Task: estimate the DFT-r2SCAN result for Li on Al's site next to O on N's site in wurtzite AlN (P63mc) (charge -1, atom: Al with 1 O at 1.85 Å and 3 N at 1.87 to 1.88 Å, 1.8 Å from the defect).
Answer: net Bader charge on Al in the ground state 2.41 e and shift in the QTAIM atomic charge of Al from its value in the defect-free crystal 0.01 e

Q: What does r2SCAN on r2SCAN+rVV10 geometries give for a surface Al atom (bonded to 5 O; 1.4 Å below the adsorbate-free surface's top heavy atom) beside the adsorbed product of the step O-H* + WCl5 → O-WCl4* + HCl on hydroxylated α-Al2O3(0001), with 15.3 bridging OH per nm² (coverage 0.73 per nm²) (remark: the product may have lower forms)?
A: The Al Bader charge (ground state) is 2.50 e and the final-state partial charge on Al from Bader analysis, including the charge of the core hole is 2.97 e.